Task: estimate the WC result for Fe substituting for Zn in ZnWO4 (P2/c) (1 in 4).
Answer: calculated energy gap between occupied and unoccupied states 0.046 eV

Task: estimate the MS1 result for a neutral phosphorus self-interstitial in Ga₆NP₃As₂ (Pm, monoclinic) (periodic cell with 24 atoms).
Answer: calculated energy gap between occupied and unoccupied states 0.000 eV

Q: What does AK13 give for antimony replacing zinc (site 3 of 3) in alpha-Zn₃P₂ (sublattice concentration 1/24)?
A: The calculated energy gap between occupied and unoccupied states is 0.000 eV.

Task: estimate the LDA result for a neutral missing phosphorus atom in ordered GaP₀.₂₅As₀.₇₅ (Amm2, orthorhombic) (periodic cell with 32 atoms).
Answer: calculated energy gap between occupied and unoccupied states 0.000 eV

Q: What does GGA-PBEsol give for a neutral missing phosphorus atom (4-fold site) in CsCd₄P₃ (P4/mmm, tetragonal) (periodic cell with 32 atoms)?
A: The calculated energy gap between occupied and unoccupied states is 0.000 eV.

Task: estimate the HSE result for a neutral missing barium atom (10-fold site) in NaBa₂Ni₃O₆ (Fmmm, orthorhombic) (periodic cell with 24 atoms).
Answer: calculated energy gap between occupied and unoccupied states 1.844 eV, net magnetic moment of the simulation cell (spin only) 4 μB and maximum local spin moment 0.827 μB

Task: estimate the HISS result for hexagonal U₃O₈.
Answer: calculated energy gap between occupied and unoccupied states 0.000 eV and maximum local spin moment 0.591 μB

Task: estimate the r²SCAN result for HfGeSe (P4/nmm, tetragonal).
Answer: calculated energy gap between occupied and unoccupied states 0.000 eV

Q: What does DD-RSH-CAM give for scandium replacing strontium in Sr₃MoO₆ (R-3, rhombohedral) (sublattice concentration 1/12)?
A: The calculated energy gap between occupied and unoccupied states is 3.375 eV, the net magnetic moment of the simulation cell (spin only) is 1 μB and the maximum local spin moment is 0.602 μB.

Q: What does r²SCAN give for Sn substituting for Sb in Ga2Al2P3Sb (Amm2) (1 in 4)?
A: The calculated energy gap between occupied and unoccupied states is 0.000 eV.

Q: What does LDA give for selenium replacing oxygen in Cu₂CdO₄ (I4₁/a, tetragonal) (6.25% Se substitution)?
A: The calculated energy gap between occupied and unoccupied states is 0.098 eV.

Q: What does r²SCAN give for a neutral missing germanium atom in ordered Ge₀.₁₂₅Si₀.₈₇₅ (I-42m, tetragonal) (periodic cell with 32 atoms)?
A: The calculated energy gap between occupied and unoccupied states is 0.000 eV.